DFT results

According to DFT (PBEsol), HgLu2S4 (Fd-3m, no. 227) has a Hill-averaged Poisson ratio of 0.355, a speed of sound (longitudinal, polycrystalline) of 3.897 km s⁻¹, a polycrystalline transverse sound velocity of 1.846 km s⁻¹ and an elastic Debye temperature θ_D of 215.5 K.

At the DFT (PBEsol) level, MgPb3 (Pm-3m, no. 221) shows a Hill-averaged Poisson ratio of 0.378, a speed of sound (longitudinal, polycrystalline) of 2.547 km s⁻¹, a polycrystalline transverse sound velocity of 1.127 km s⁻¹ and an elastic Debye temperature θ_D of 124.8 K.